First-principles data

PBEsol predicts that lead titanate (PbTiO3) [R3m, No. 160] (on the lattice of BaTiO3) has a mean NN distance of 1.989 Å and an average Pb-site bond length (12 nearest neighbors) of 2.854 Å.